1. rhombohedral Co4P4Se3S (R3, no. 146): HSE mixing enthalpy with respect to P213 CoPSe and P213 CoPS 10.74 meV/atom